First-principles data

Formula; Space group; System; Functional; Remark; Result
PtNiGeSi; P4mm; -; r2SCAN; doubtful: it includes the strain energy of another functional's geometry; formation energy -0.32 eV per atom
monoclinic MgCdZn2S4(010); No. 8; 5.9 Å film; LDA; doubtful: it includes the strain energy of another functional's geometry; surface energy 0.68 J/m²